First-principles data

orthorhombic SrPbTi₂O₆ (Pmm2) by DFT-HSE06 -> calculated smallest direct gap 3.462 eV
Heusler MnNi2Sn (Fm-3m), +2% uniaxial strain along [110], other dimensions held by MACE-MPA-0 (machine-learned potential) -> energy relative to the unstrained cell 3.997 meV/atom, uniaxial stress, positive in tension 4.462 GPa
Bi₂Te₂Se, ultrathin sheet, +0.8% equibiaxial in-plane strain by PBE0@PBE (remark: doubtful: the k-points may have missed a band edge, or a crossing of bands) -> calculated band gap 1.88 eV
hexagonal Ag₂Cr₃TaO₈ (P6₃mc) by PBE+U -> net moment 0.64 μB per atom
rhombohedral VNiSi₄ (R3̄m) by DFT-PBE (remark: doubtful: it includes the strain energy of another functional's geometry) -> energy of formation -0.22 eV per atom
orthorhombic ordered Hf₀.₅Ti₀.₅SiO₄ (Immm) by DFT-r2SCAN -> hole mass (harmonic mean over directions) 1.744 m_e
tetragonal MgZr₂N₃Br (P4/mmm) by DFT-r2SCAN -> volume 14.4 Å³ per atom
Hf4PtSi3 (Pm) by MACE-MPA-0 (machine-learned potential) -> bulk modulus 154 GPa
NaCl-type MgSe by WC -> energy of formation -1.28 eV per atom [measured: formation enthalpy = -272 kJ/mol, or -1.41 eV/atom (NaCl type (B1), 298 K)]
rock-salt PbSe (Fm-3m) by DFT-HSE06 -> calculated band gap 0.53 eV [measured: band gap = 0.28 eV (direct)]
tetragonal RuCoNi (I4mm) by DFT-PBEsol -> energy of formation 0.14 eV per atom
tetragonal W₄Nb (I4/mmm) by PET-OMat-S (machine-learned potential) -> volume 16.5 Å³ per atom
monoclinic MnNiB₂P₂ (Pm), biaxial ε∥ = -2.4%, (010) plane by DFT-PBEsol -> longest distance from P to its first shell of neighbours 2.381 Å, strain normal to the (010) plane 2.461 %
trigonal InGaAlAs₃ (P3m1) by GW (G₀W₀@PBE) -> calculated smallest direct gap 0.632 eV
BaFe2Ta2O9 (I4/mmm) by PBE+U -> net moment 0.00 μB per atom
Ge9Si (I-4m2) by DFT-r2SCAN -> mean electron mass 0.13 electron masses